a free-standing (110) film of 8 cation layers cut from monoclinic (P21/c) Hf0.5Zr0.5O2, Hf and Zr in alternate planes, bare by r2SCAN+rVV10 (remark: not checked against measurements) -> average M–O_2c bond length at the higher-vacuum-level surface 1.98 Å, average Bader charge of O bonded to 2 cations at the surface with the higher vacuum level -1.25 e, average M–O_3c bond length at the higher-vacuum-level surface 2.11 Å, average Bader charge of O bonded to 3 cations at the surface with the higher vacuum level -1.31 e
unsupported 8-cation-layer ZrO$_2$ (100) slab cleaved from the tetragonal P42/nmc phase, clean surfaces, biaxial strain ε = -3%, indices of the 3.6 × 3.6 × 5.2 Å bulk cell by r2SCAN+rVV10 (remark: not checked against measurements; the film left that phase as it relaxed, and what it became depends on the search) -> average bond length of 2-fold coordinated surface O 2.04 Å, average Bader charge on surface O atoms bonded to 2 cations -1.24 e, average bond length of 3-fold coordinated surface O 2.13 Å, average Bader charge on surface O atoms bonded to 3 cations -1.31 e
Pca2_1 HfO$_2$ (011) slab in vacuum (8 cation layers), P ∥ c, 1 × (O → NH) per face, 37 Å² cell by r2SCAN+rVV10 (remark: not checked against measurements; it may have no barrier to the lower form; only metastable) -> mean M–(μ_2-O) bond distance on the face with negative bound charge 2.04 Å, avg. O Bader charge (bound to 2 cations, negative polar face) -1.30 e, mean M–(μ_3-O) bond distance on the face with negative bound charge 2.11 Å, avg. O Bader charge (bound to 3 cations, negative polar face) -1.31 e, average bond length of OH coordinated to 2 cations on the negatively polarized surface 2.20 Å, mean q$_{Bader}$ of OH bound to 2 cations (P− surface) -0.71 e